First-principles data

BaSrCaSeO6 (F-43m), electron carriers | HSE06 + spin-orbit coupling | Seebeck coefficient at 600 K and a carrier concentration of 1e+18 cm⁻³: -498 μV/K | Seebeck coefficient at 600 K and a carrier concentration of 1e+19 cm⁻³: -302 μV/K | Seebeck coefficient at 600 K and a carrier concentration of 1e+20 cm⁻³: -130 μV/K | Seebeck coefficient at 600 K and a carrier concentration of 1e+21 cm⁻³: -76 μV/K
Li3BP2O8 (P-1), electron carriers | r2SCAN + spin-orbit coupling | Seebeck coefficient at 600 K and a carrier concentration of 1e+18 cm⁻³: -521 μV/K | Seebeck coefficient at 600 K and a carrier concentration of 1e+19 cm⁻³: -325 μV/K | Seebeck coefficient at 600 K and a carrier concentration of 1e+20 cm⁻³: -145 μV/K
triclinic CaGe2O5 | r2SCAN | εs: 11.3; vs experiment: CaGe2O5 (phase not stated): static permittivity 10.9 (ceramic, at 10 GHz)
Sn5Se7 (C2/m) | r2SCAN+rVV10 | Sn-projected mean phonon frequency: 99 cm^-1 | Se-projected mean phonon frequency: 122 cm^-1
BaNb8O14 (Pbam) | r2SCAN | rms atomic displacement of barium per Cartesian direction at 0 K: 0.036 angstrom | rms atomic displacement of niobium per Cartesian direction at 0 K: 0.030 angstrom | rms atomic displacement of oxygen per Cartesian direction at 0 K: 0.053 angstrom
CaSn2N2 (R-3m) | r2SCAN+rVV10 | E_form: -0.46 eV/atom
Fe2MnGa (P4/mmm) | PBEsol | electrical resistivity at 300 K: 21.0 uOhm cm
ThGeSe (I4/mmm) | PBEsol + spin-orbit coupling | superconducting gap Δ: 0.084 meV | relative variation of the superconducting energy gap Δ: 150 % | London penetration length: 59 nm | superconducting coherence length: 1300 nm | phonon-enhanced Sommerfeld coefficient: 2.5 mJ/(K² mol of formula units) | sum of the spin-up and spin-down DOS at the Fermi energy: 0.24 per eV per atom
La3FeO6 (Cmc2_1), T/K = 600 | r2SCAN+U | cubic anharmonic force as a percentage of the harmonic force at classical thermal displacements: 24 | four-phonon scattering as a percentage of all scattering of heat-carrying phonons: 12 | tunnelling contribution as a percentage of thermal conductivity: 30
Hf2N2S (P-3m1), T/K = 600 | r2SCAN | κL,a: 7.7 W/mK | κL along b: 7.7 W/mK | LTC along the c-axis: 4.0 W/mK
CuMgP2O7 (P-1), at 300 K | r2SCAN | cubic anharmonic force as a percentage of the harmonic force at classical thermal displacements: 13 | four-phonon scattering as a percentage of all scattering of heat-carrying phonons: 15 | tunnelling contribution as a percentage of thermal conductivity: 10
MgGaAlTeSe3 (P1) | r2SCAN+rVV10 (remark: without LO-TO splitting) | ω_max(Γ): 360 cm^-1
Ag3AsO4 (C2/c), electrons | r2SCAN + spin-orbit coupling (remark: The undoped crystal's own electrons and holes change the coefficient by 10 μV/K or more up to 10¹⁹ per cm³ at 600 K and up to 10¹⁹ at 900 K, and the second set's often at heavier doping and lower temperature too. Those values hang on the gap, and on giving electrons and holes the same relaxation time. r2SCAN usually makes a gap too narrow. HSE06 gives these bands a gap of 1.28 eV) | Seebeck coefficient at 900 K and a carrier concentration of 1e+18 cm⁻³: -202 μV/K | Seebeck coefficient at 900 K and a carrier concentration of 1e+19 cm⁻³: -215 μV/K | Seebeck coefficient at 900 K and a carrier concentration of 1e+20 cm⁻³: -168 μV/K
Ca3PbH2 (Cmcm) | HSE06 + spin-orbit coupling | ratio of c-axis electrical conductivity to relaxation time at 300 K without doping: 0.013 ×10¹⁸ per Ω m s | ratio of c-axis electrical conductivity to relaxation time at 600 K without doping: 0.43 ×10¹⁸ per Ω m s | ratio of c-axis electrical conductivity to relaxation time at 900 K without doping: 1.9 ×10¹⁸ per Ω m s
Sr2SnTe3 (Immm), electron carriers | r2SCAN + spin-orbit coupling | Seebeck coefficient at 600 K and a carrier concentration of 1e+18 cm⁻³: -572 μV/K | Seebeck coefficient at 600 K and a carrier concentration of 1e+19 cm⁻³: -375 μV/K | Seebeck coefficient at 600 K and a carrier concentration of 1e+20 cm⁻³: -184 μV/K | Seebeck coefficient at 600 K and a carrier concentration of 1e+21 cm⁻³: -43 μV/K
BaYAgSe2S (Cmcm), holes | r2SCAN + spin-orbit coupling | Seebeck coefficient at 300 K and a carrier concentration of 1e+18 cm⁻³: 442 μV/K | Seebeck coefficient at 300 K and a carrier concentration of 1e+19 cm⁻³: 253 μV/K | Seebeck coefficient at 300 K and a carrier concentration of 1e+20 cm⁻³: 115 μV/K | Seebeck coefficient at 300 K and a carrier concentration of 1e+21 cm⁻³: 46 μV/K
Y3MnInS7 (P6_3) | r2SCAN (remark: without LO-TO splitting) | ω_max(Γ): 379 cm^-1
Rb3MnCl5 (I4/mcm) | r2SCAN+U+rVV10 | max. phonon frequency: 337 cm^-1 | frequency of the highest longitudinal optical (LO) mode at the Γ point: 337 cm^-1 | phonon band centre: 117 cm^-1 | Debye temperature from the mean phonon frequency: 225 K | max. phononic bandgap width: 121 cm^-1 | ZPE: 21.8 meV per atom
NaGa(NH2)4 (P2_1/c) | r2SCAN and r2SCAN+rVV10 (remark: has imaginary modes) | ion-clamped dielectric constant: 2.55 | RI: 1.60 | optical birefringence: 0.032 | normal-incidence reflectivity from ε∞: 0.053 | electronic part of the polarisability (αel): 10.9 Å³ per formula unit | max. polar LO freq.: 3555 cm^-1
TmZn12 (I4/mmm) | r2SCAN | ħω_p: 6.0 eV | rms Fermi velocity: 1.09 ×10⁶ m/s | sum of the spin-up and spin-down DOS at the Fermi energy: 0.17 per eV per atom | total e–ph coupling constant: 0.29 | transport electron-phonon coupling constant: 0.30 | phonon energy at 50% of the integrated transport EPC strength λtr: 11 meV
Sr3Al2P4 (Pnnm), at 300 K | r2SCAN+rVV10 | cutoff frequency for 50% of the phonon heat transport: 52 cm^-1 | cutoff frequency for 90% of the phonon heat transport: 185 cm^-1
CsSnS3 (P-1), T/K = 300 | r2SCAN+rVV10 | κL,a: 1.9 W/mK | κL along b: 0.69 W/mK | LTC along the c-axis: 1.2 W/mK
AgZnMn4Se8 (F-43m) | r2SCAN | rms atomic displacement of silver per Cartesian direction at 0 K: 0.047 angstrom | rms atomic displacement of zinc per Cartesian direction at 0 K: 0.049 angstrom | rms atomic displacement of manganese per Cartesian direction at 0 K: 0.047 angstrom | rms atomic displacement of selenium per Cartesian direction at 0 K: 0.045 angstrom
RbZnP3O9 (R32) | r2SCAN | E_form: -2.31 eV/atom
LaGaOSe2 (Pca21) | r2SCAN | average ħω_LO: 35 meV
HgAu2F8 (P4/mcc), holes | HSE06 + spin-orbit coupling | (S²σ/τ)_max at T = 300 K: 11 ×10¹⁰ W/(m K² s) | (S²σ/τ)_max at T = 600 K: 18 ×10¹⁰ W/(m K² s) | (S²σ/τ)_max at T = 900 K: 19 ×10¹⁰ W/(m K² s)
C15 TaV2 (Fd-3m), T/K = 600 | r2SCAN (remark: metallic, and in good metals electrons carry most of the heat; by r2SCAN, their part is 7 W/(m K) at 300 K; the lattice part leaves out scattering by electrons, so may be too high) | lattice contribution to the thermal conductivity: 13 W/mK | lattice thermal conductivity κ_pure of isotopically pure material: 13 W/mK | polycrystalline lattice thermal conductivity (100 nm grain size): 8.4 W/mK | thermal diffusivity α (lattice only): 4.9 mm²/s | isochoric heat capacity per unit volume: 2.72 MJ/(m³ K) | heat-capacity-weighted anharmonic linewidth (% of frequency): 0.56
Mg6CdZnO8 (P4/mmm), electron carriers | r2SCAN + spin-orbit coupling | (S²σ/τ)_max at T = 300 K: 2.4 ×10¹⁰ W/(m K² s) | (S²σ/τ)_max at T = 600 K: 6.6 ×10¹⁰ W/(m K² s) | (S²σ/τ)_max at T = 900 K: 12 ×10¹⁰ W/(m K² s)
half-Heusler GdPtSb | r2SCAN (remark: without LO-TO splitting) | ω_max(Γ): 151 cm^-1
Hf2ON2 (I4/mmm) | r2SCAN | rms atomic displacement of hafnium per Cartesian direction at 0 K: 0.027 angstrom | rms atomic displacement of oxygen per Cartesian direction at 0 K: 0.068 angstrom | rms atomic displacement of nitrogen per Cartesian direction at 0 K: 0.052 angstrom
RbVO2(SO4)·3H2O (P2_1), electron carriers | HSE06 + spin-orbit coupling (remark: The electrons are so heavy that they may hop rather than move in bands, which the calculation assumes) | Seebeck coefficient at 600 K and a carrier concentration of 1e+18 cm⁻³: -791 μV/K | Seebeck coefficient at 600 K and a carrier concentration of 1e+19 cm⁻³: -592 μV/K | Seebeck coefficient at 600 K and a carrier concentration of 1e+20 cm⁻³: -394 μV/K | Seebeck coefficient at 600 K and a carrier concentration of 1e+21 cm⁻³: -190 μV/K
ordered In0.875Ga0.125P (F-43m) | r2SCAN+rVV10 | rms atomic displacement of indium per Cartesian direction at 0 K: 0.041 angstrom | rms atomic displacement of gallium per Cartesian direction at 0 K: 0.044 angstrom | rms atomic displacement of phosphorus per Cartesian direction at 0 K: 0.049 angstrom